bare Cu(100) surface, ordered monolayer of the thiol C18H38S (R-SH → RS* + ½ H2, R = octadecyl), 5.26 molecules per nm², 2 per cell
functional: BEEF-vdW on rev-vdW-DF2 geometries
remark: not checked against measurements; without the metal adatoms that real thiolates bind
monolayer formation energy per molecule from the uncoated substrate and the vapor (negative values favorable): -1.94 eV

β-Si3N4(0001) surface bearing 6.0 OH and 6.0 NH per square nanometer, ordered monolayer of the silanetriol C11H26O3Si (O-H* + R-Si(OH)3 → O-Si(OH)2R* + H2O, R = undecyl), 4 molecules per nm², 2 per cell
functional: rev-vdW-DF2
remark: not checked against measurements; the silanes aren't cross-linked
monolayer formation energy per molecule from the uncoated substrate and the vapor (negative values favorable): -1.12 eV
monolayer formation energy per unit area from the uncoated surface and the gas (negative if favourable): -4.5 eV/nm²

bare Ru(0001) surface, ordered monolayer of the thiol C12H23F3S (R-SH → RS* + ½ H2, R = 12,12,12-trifluorododecyl), 3.17 molecules per nm², 1 per cell
functional: BEEF-vdW on rev-vdW-DF2 geometries
remark: not checked against measurements
monolayer formation energy per molecule from the uncoated substrate and the vapor (negative values favorable): -2.49 eV
work function Φ of the uncoated substrate: 5.23 eV

bare Co(0001) surface, ordered monolayer of the phosphonic acid C12H27O3P (R-PO(OH)2 → RPO3H* + ½ H2, R = dodecyl), 4.76 molecules per nm², 1 per cell
functional: optB88-vdW on rev-vdW-DF2 geometries
remark: not checked against measurements
monolayer formation energy per molecule from the uncoated substrate and the vapor (negative values favorable): -3.07 eV

clean alpha-Al2O3 (0001), ordered monolayer of the alcohol C4H10O (R-OH → RO* + H*, R = butyl, H* on a surface anion), 2.56 molecules per nm², 1 per cell
functional: BEEF-vdW on rev-vdW-DF2 geometries
remark: not checked against measurements
monolayer formation energy per molecule from the uncoated substrate and the vapor (negative values favorable): -1.86 eV

bare Cu2O(111), ordered monolayer of the thiol C11H22S (R-SH → RS* + H*, R = undec-10-enyl, H* on a surface anion), 3.23 molecules per nm², 1 per cell
functional: optB88-vdW on rev-vdW-DF2 geometries
remark: not checked against measurements; a non-stoichiometric surface may be more stable; includes a rearrangement of the surface
monolayer formation energy per molecule from the uncoated substrate and the vapor (negative values favorable): -2.84 eV

bare Mo(110) surface, ordered monolayer of the phosphonic acid C4H11O3P (R-PO(OH)2 → RPO3* + H2, R = butyl), 3.58 molecules per nm², 1 per cell
functional: rev-vdW-DF2
remark: not checked against measurements
monolayer formation energy per molecule from the uncoated substrate and the vapor (negative values favorable): -3.62 eV
monolayer formation energy per unit area from the uncoated surface and the gas (negative if favourable): -12.9 eV/nm²
work function Φ of the uncoated substrate: 4.86 eV

bare anatase TiO2(101), ordered monolayer of the sulfonic acid C6H6O3S (R-SO3H → RSO3* + H*, R = phenyl, H* on a surface anion), 5.17 molecules per nm², 2 per cell
functional: optB88-vdW on rev-vdW-DF2 geometries
remark: not checked against measurements
monolayer formation energy per molecule from the uncoated substrate and the vapor (negative values favorable): -1.72 eV

bare W(110) surface, ordered monolayer of the phosphonic acid C6H7O3P (R-PO(OH)2 → RPO3H* + ½ H2, R = phenyl), 4.72 molecules per nm², 2 per cell
functional: optB88-vdW on rev-vdW-DF2 geometries
remark: not checked against measurements
monolayer formation energy per molecule from the uncoated substrate and the vapor (negative values favorable): -3.43 eV

pristine (-111) facet of monoclinic-phase ZrO2, ordered monolayer of the phosphonic acid C2H7O3P (R-PO(OH)2 → RPO3H* + H*, R = ethyl, H* on a surface anion), 4.51 molecules per nm², 2 per cell
functional: BEEF-vdW on rev-vdW-DF2 geometries
remark: not checked against measurements; a proton has passed between the heads, so the equation gives their average form
monolayer formation energy per molecule from the uncoated substrate and the vapor (negative values favorable): -2.13 eV

bare Ir(111) surface, ordered monolayer of the phosphonic acid C12H27O3P (R-PO(OH)2 → RPO3H* + ½ H2, R = dodecyl), 5.24 molecules per nm², 1 per cell
functional: BEEF-vdW on rev-vdW-DF2 geometries
remark: not checked against measurements; a thicker slab probably binds a little more strongly
monolayer formation energy per molecule from the uncoated substrate and the vapor (negative values favorable): -1.45 eV

bare Ag(111), ordered monolayer of the phosphonic acid C8H19O3P (R-PO(OH)2 → RPO3H* + ½ H2, R = octyl), 3.47 molecules per nm², 1 per cell
functional: optB88-vdW on rev-vdW-DF2 geometries
remark: not checked against measurements
monolayer formation energy per molecule from the uncoated substrate and the vapor (negative values favorable): -2.05 eV

pristine (-111) facet of monoclinic-phase HfO2, ordered monolayer of the phosphonic acid C4H11O3P (R-PO(OH)2 → RPO3H* + H*, R = butyl, H* on a surface anion), 4.58 molecules per nm², 2 per cell
functional: BEEF-vdW on rev-vdW-DF2 geometries
remark: not checked against measurements; a proton has passed between the heads, so the equation gives their average form
monolayer formation energy per molecule from the uncoated substrate and the vapor (negative values favorable): -2.30 eV

bare Au(111), ordered monolayer of the thiol C12H26S (R-SH → RS* + ½ H2, R = dodecyl), 4.58 molecules per nm², 1 per cell
functional: r2SCAN+rVV10 on rev-vdW-DF2 geometries
remark: not checked against measurements; without the metal adatoms that real thiolates bind; without the herringbone reconstruction
monolayer formation energy per molecule from the uncoated substrate and the vapor (negative values favorable): -1.59 eV

pristine (001) facet of monoclinic-phase WO3, ordered monolayer of the sulfonic acid C10H5F17O3S (R-SO3H → RSO3* + H*, R = 1H,1H,2H,2H-perfluorodecyl, H* on a surface anion), 3.69 molecules per nm², 2 per cell
functional: rev-vdW-DF2
remark: not checked against measurements; protons moved, so the layer isn't quite the equation's product
monolayer formation energy per molecule from the uncoated substrate and the vapor (negative values favorable): -2.09 eV
monolayer formation energy per unit area from the uncoated surface and the gas (negative if favourable): -7.7 eV/nm²